the reaction cyclo[C(CH3)(SiCl2)CHCHCHCH]* → (MeCp)* + SiCl2* on Si-terminated ZrSi2(021) (axes c < a < b) was studied in harmonic transition-state theory on RPBE//rev-vdW-DF2, where its log10 of the forward rate constant in s⁻¹ (200 °C) equals 7.1, its log10 of the forward rate constant in s⁻¹ (300 °C) equals 8.2, its log10 of the forward rate constant in s⁻¹ (400 °C) equals 9.0 and its log10 of the backward rate constant in s⁻¹ (300 °C, per site at unit coverages) equals -0.5.
SiClI* → SiI* + Cl* on the Si-terminated tetragonal MoSi2(112) surface was studied in harmonic transition-state theory on r2SCAN+rVV10//rev-vdW-DF2 (remark: the same calculation in rev-vdW-DF2 missed its lab check on barriers; the surface itself rearranges), where its log10 of the backward rate constant in s⁻¹ (300 °C, per site at unit coverages) equals 5.9.
Within transition-state theory on rev-vdW-DF2//r2SCAN+rVV10, the reaction CH3SO3* → CH3* + SO2* + O* at a full inhibitor layer of methanesulfonic acid (bound by MeSO3H → CH3SO3* + ½ H2; 6.1 per nm²) on clean W(110) surface (1.48 nm² cell) (remark: r2SCAN+rVV10 missed its lab check on layers' densities and losses; other bonds change too; with estimated vibrations) is found to have a log10 of the rate constant of the forward reaction in s⁻¹ (250 °C) of 1.8.
Within harmonic transition-state theory on r2SCAN+rVV10//rev-vdW-DF2, the reaction Ir(Me-amd)(CO)* → Ir(Me-amd)* + CO* on Ir(111) (Me-amd: N,N'-dimethylacetamidinate) (remark: the same calculation in rev-vdW-DF2 missed its lab check on barriers) is found to have a log10 of the forward rate constant in s⁻¹ (200 °C) of 7.8, a log10 of the forward rate constant in s⁻¹ (300 °C) of 9.1, a log10 of the forward rate constant in s⁻¹ (400 °C) of 10.0 and a log10 of the backward rate constant in s⁻¹ (300 °C, per site at unit coverages) of 7.7.
An O atom (bonded to 1 In and 3 Zn at 1.92 to 2.11 Å) in amorphous In-Ga-Zn oxide (In:Ga:Zn = 2:1:3) (defect-free, quenched sample 2) was studied in HSE06 on r2SCAN geometries (remark: such values missed their lab check; a learned potential made the glass), where its quadrupole coupling C_Q of ¹⁷O equals 2.32 MHz.
Within rev-vdW-DF2//r2SCAN+rVV10, the reaction O-H* + Ru(cymene)(chd) → O-Ru(chd)(cymene·H)* (Ru(cymene)(chd) = (1,3-cyclohexadiene)(p-cymene)ruthenium) on β-Si3N4(0001) slab carrying 6.0 OH and 6.0 NH surface groups per nm² (1.50 nm² cell) (remark: not checked against measurements; the slab has a lower form) is found to have a reaction energy (from the separated reactants to the adsorbed products, with the surface annealed) of 0.04 eV.
The reaction TaCl5 → TaCl4* + Cl* at a full inhibitor layer of butanethiol (bound by BuSH → C4H9S* + ½ H2; 5.9 per nm²) on clean Mo(110) surface (1.54 nm² cell, gas at 10 Pa) was studied in transition-state theory on optB88-vdW//r2SCAN+rVV10 (remark: not checked against measurements; from a constrained structure, not a true saddle; its electronic state is in doubt; the inhibitors move aside, over an unknown barrier; the top may be a constrained point on the way into the layer; with estimated vibrations), where its log10 of the rate constant of the reaction from the adsorbed state in s⁻¹ (400 °C) equals -13.3.
Within RPBE, the Mo-doped (11-24)[1-100] symmetric tilt GB in hcp Ru (one solute atom per 0.65 nm²) (remark: only its sign in r2SCAN was checked against measurements) is found to have a Rice-Wang change in the work of separation per solute atom (negative if embrittling) (solute at its most stable site on either fracture surface) of -0.10 eV.